First-principles data

The (001) surface of PdTeI [P42/mmc] (8.4 Å film) was studied in r2SCAN, where its DOS near EF (about ±0.2 eV) equals 0.540 states/eV per atom.
Ca4MgAg [P4/mmm, No. 123] was studied in r2SCAN, where its DOS near EF (about ±0.4 eV) equals 0.846 states/eV per atom.
Within HSE06, Zr2Ge [P4/nmm] is found to have a theoretical energy band gap of 0.00 eV.
Within HSE06, the (010) surface of AuCu4 [Immm] (7.1 Å film) is found to have a theoretical energy band gap of 0.00 eV.
Within LDA, the (101) surface of Ca4Mg [I4/m] (11.1 Å film) (remark: doubtful: it includes the strain energy of another functional's geometry) is found to have a specific surface energy of 0.66 J m⁻².
In experiments on bulk Hf (hcp, P63/mmc), the band gap is 0 eV (a metal, no gap). Within LDA, the (0001) surface plane of α-Hf (film thickness 7.5 Å) is found to have a theoretical energy band gap of 0.00 eV.
A neutral Zn antisite on the Se site (ZnSe) (site 2 of 3) in Zn2SSe [P1, No. 1] (36-atom supercell, referenced to the pure elements) was studied in PET-OMat-S (machine-learned potential), where its defect formation energy equals 3.92 eV.
A neutral Mn antisite on the Co site (MnCo) (8-fold site) in MnCo2Ga4 [P4/mmm, No. 123] (supercell of 28 atoms) was studied in r2SCAN (remark: doubtful: the run may have ended in a false, metastable or unconverged electronic or spin state), where its spin polarization around the Fermi energy equals -4.00 % and its net spin magnetization integrated over the cell equals 4.113 μB.
Neutral interstitial C (C(i)) in ZrPtIn5 [P4/mmm, No. 123] (supercell of 28 atoms) was studied in HSE06, where its DOS near EF (about ±0.4 eV) equals 0.327 states/eV per atom.
Within r2SCAN, a Ge dopant on a Bi site (GeBi) (next to 4 Bi and 4 La) in LaGaBi2 [P6/mmm, No. 191] (1 in every 24 substituted) is found to have a lattice parameter along the a axis of 13.64 Å, a unit cell dimension c of 4.382 Å, a mean distance between the dopant and its 8 nearest neighbours of 3.257 Å and a lattice volume change on a per-atom basis of -0.837 %.
Within r2SCAN, a Ga dopant on a Zn site (GaZn) in Ca3ZnMnO6 [R-3c, No. 167] (1 in every 4 substituted) (remark: not the ground state) is found to have a lattice parameter along the a axis of 9.110 Å, a unit cell dimension c of 10.54 Å, a mean distance between the dopant and its 6 nearest neighbours of 2.041 Å and a lattice volume change on a per-atom basis of -0.347 %.
Within PBEsol, Co3Cu [R-3m, No. 166] (remark: without LO-TO splitting) is found to have a highest-frequency Γ mode without LO–TO splitting of 291 cm⁻¹.
Within HSE12s, the (010) surface plane of MgRhSi2 [Cmcm, No. 63] (film thickness 4.5 Å) is found to have a theoretical energy band gap of 0.00 eV.
A neutral Sn-on-Rh antisite (site 1 of 3) in Sr2Rh4AgSn3 [P-4m2] (30-atom cell) was studied in HSE06, where its DOS near EF (about ±0.4 eV) equals 0.403 states/eV per atom.
A Sb dopant on a Te site (SbTe) in Hf4S7Te [Pm, No. 6] (1 in every 4 substituted) was studied in rVV10, where its DOS near EF (about ±0.4 eV) equals 0.161 states/eV per atom.
Within rMS-RPBEl, the (010) surface plane of MgLa2Co2 [Immm, No. 71] (film thickness 5.7 Å) is found to have a DOS near EF (about ±0.2 eV) of 0.721 states/eV per atom.